Computed values

1. amorphous Hf48Nb22La20Ti10 oxide: r2SCAN+rVV10 (remark: a learned potential made the glass) density ρ 7.20 g/cm3